Crystal & Symmetry & Method & Remark & HSE06 volume deformation potential of the minimum direct band gap [eV] \\
\hline
NdNb2O6F & Imma & HSE06 under pressure (with r²SCAN's cells and pressures) & 4f levels left out & -3.85 \\
Sr₂ZnN₂ & No. 139 & HSE06 under pressure (with r²SCAN's cells and pressures) & - & -1.53 \\
LiBC₄N₄ & No. 215 & HSE06 under pressure (with r²SCAN's cells and pressures) & - & 0.24 \\
antifluorite Li₂O & - & HSE06 under pressure (with r²SCAN+rVV10's cells and pressures) & - & -8.27 \\
Sr₂Fe(CN)₂ & No. 72 & HSE06 under pressure (with r²SCAN's cells and pressures) & - & -1.03 \\